DFT results

## gas-phase dissociative ionization e⁻ + BiPh3 → BiPh2 + Ph⁺ + 2 e⁻
PBE0-D3(BJ)//ωB97X-D3(BJ) results
remark: not checked against measurements
minimum energy thermochemically required for the reaction at 0 K: 10.86 eV

## gas-phase ion-pair formation e⁻ + Hf(EtCp)(NMe2)3 → Hf(EtCp)(NMe2)2⁺ (rearranged) + NMe2⁻ + e⁻
ωB97M-V//ωB97X-D3(BJ) results
remark: not checked against measurements
minimum energy thermochemically required for the reaction at 0 K: 8.31 eV

## gas-phase DEA pathway from V(OH)2 to the fragment anion OH⁻ and its neutral counterpart V(OH)
B2GP-PLYP-D3(BJ)//ωB97X-D3(BJ) results
remark: not checked against measurements
minimum energy thermochemically required for the reaction at 0 K: 3.53 eV

## gas-phase dissociative ionization e⁻ + BMe(OtBu) → B(OtBu)⁺ (as loosely held pieces) + CH3 + 2 e⁻
CCSD(T)//ωB97X-D3(BJ) results
remark: not checked against measurements
minimum energy thermochemically required for the reaction at 0 K: 10.53 eV

## the gas-phase ion-pair formation e⁻ + IrF3(NH2) → IrF2(NH2)⁺ + F⁻ + e⁻
B2GP-PLYP-D3(BJ)//ωB97X-D3(BJ) results
remark: not checked against measurements; spin-contaminated
minimum energy thermochemically required for the reaction at 0 K: 9.21 eV

## gas-phase dissociative electron attachment e⁻ + Ga(EtCp) → Ga + EtCp⁻
ωB97M-V//ωB97X-D3(BJ) results
remark: not checked against measurements
minimum energy thermochemically required for the reaction at 0 K: 1.85 eV

## the gas-phase dissociative electron attachment e⁻ + CF3CF2CHF2 → n-C3F7⁻ + H, parent molecule: 1,1,1,2,2,3,3-heptafluoropropane
B2GP-PLYP-D3(BJ)//ωB97X-D3(BJ) results
remark: not checked against measurements
minimum energy thermochemically required for the reaction at 0 K: 2.35 eV

## dissociative ionization of gaseous IrO2H into IrO2 + H⁺ + 2 e⁻ by electron impact
PBE0-D3(BJ)//ωB97X-D3(BJ) results
remark: not checked against measurements
minimum energy thermochemically required for the reaction at 0 K: 17.06 eV

## gas-phase dissociative electron attachment e⁻ + ZnMe(nBu) → ZnMe + nBu⁻
PBE0-D3(BJ)//ωB97X-D3(BJ) results
remark: not checked against measurements
minimum energy thermochemically required for the reaction at 0 K: 2.96 eV

## dissociative electron ionisation of isolated Ni(N2) (products: Ni⁺, N2, 2 e⁻)
ωB97M-V//ωB97X-D3(BJ) results
remark: not checked against measurements; unsure, as CCSD(T) disagrees
minimum energy thermochemically required for the reaction at 0 K: 7.73 eV

## dissociative ionization of gaseous WO2H2 into W(O)H2 + O⁺ + 2 e⁻ by electron impact
B2GP-PLYP-D3(BJ)//ωB97X-D3(BJ) results
remark: not checked against measurements
minimum energy thermochemically required for the reaction at 0 K: 21.35 eV

## electron-impact polar dissociation of ZnBr gas to Br⁻ + Zn⁺
CCSD(T)//ωB97X-D3(BJ) results
remark: not checked against measurements
minimum energy thermochemically required for the reaction at 0 K: 7.73 eV

## gas-phase dissociative electron attachment e⁻ + MoO2(NMe2)2 → MoO(NMe2)2⁻ + O
r2SCAN-D4//ωB97X-D3(BJ) results
remark: not checked against measurements
minimum energy thermochemically required for the reaction at 0 K: 6.43 eV

## SnS(g) + e⁻ → Sn(g) + S⁻(g)
PBE0-D3(BJ)//ωB97X-D3(BJ) results
remark: not checked against measurements; an atom's spin-orbit lowering may be too small
minimum energy thermochemically required for the reaction at 0 K: 2.74 eV

## the gas-phase ion-pair formation e⁻ + PtHMe3 → PtMe3⁺ + H⁻ + e⁻
r2SCAN-D4//ωB97X-D3(BJ) results
remark: not checked against measurements
minimum energy thermochemically required for the reaction at 0 K: 8.12 eV

## the gas-phase dissociative ionization e⁻ + SiCl(NH3) → SiCl⁺ + NH3 + 2 e⁻
PBE0-D3(BJ)//ωB97X-D3(BJ) results
remark: not checked against measurements
minimum energy thermochemically required for the reaction at 0 K: 8.40 eV

## gas-phase dissociative electron attachment e⁻ + WCpH → WH + Cp⁻
ωB97M-V//ωB97X-D3(BJ) results
remark: not checked against measurements
minimum energy thermochemically required for the reaction at 0 K: 2.35 eV

## the gas-phase dissociative ionization e⁻ + Ti(OH) → Ti⁺ + OH + 2 e⁻
PBE0-D3(BJ)//ωB97X-D3(BJ) results
remark: not checked against measurements; a ground state's spin is unsure
minimum energy thermochemically required for the reaction at 0 K: 11.12 eV

## gas-phase dissociative ionization e⁻ + SiMe3(dmp) → SiMe2(dmp)⁺ + CH3 + 2 e⁻, dmp: 3-dimethylaminopropyl
ωB97M-V//ωB97X-D3(BJ) results
remark: not checked against measurements
minimum energy thermochemically required for the reaction at 0 K: 7.48 eV

## AgBr(g) + e⁻ → Ag(g) + Br⁻(g)
B2GP-PLYP-D3(BJ)//ωB97X-D3(BJ) results
remark: not checked against measurements
minimum energy thermochemically required for the reaction at 0 K: -0.50 eV

## dissociative electron capture by gaseous WH2Cl4 to give WH2Cl3 + Cl⁻
PBE0-D3(BJ)//ωB97X-D3(BJ) results
remark: not checked against measurements; a structure keeps a stray imaginary mode
minimum energy thermochemically required for the reaction at 0 K: -0.79 eV

## gas-phase dissociative electron attachment e⁻ + GeMe3(OiPr) → GeMe3⁻ + OiPr
r2SCAN-D4//ωB97X-D3(BJ) results
remark: not checked against measurements
minimum energy thermochemically required for the reaction at 0 K: 2.69 eV

## the gas-phase ion-pair formation e⁻ + RuCpCl(CO)2 → RuCpCl(CO)⁻ + CO⁺ + e⁻
B2GP-PLYP-D3(BJ)//ωB97X-D3(BJ) results
remark: not checked against measurements
minimum energy thermochemically required for the reaction at 0 K: 13.94 eV

## gas-phase ion-pair formation e⁻ + IrCp(CO)(PMe3) → IrCp(CO)⁻ + PMe3⁺ + e⁻
PBE0-D3(BJ)//ωB97X-D3(BJ) results
remark: not checked against measurements
minimum energy thermochemically required for the reaction at 0 K: 9.21 eV